First-principles data

formula	space group	theory	CO adsorption energy E_ads from the exchange-correlation functional used in this trial [eV]
tetragonal TbScCl6(110)	No. 102	r2SCAN+rVV10	-0.73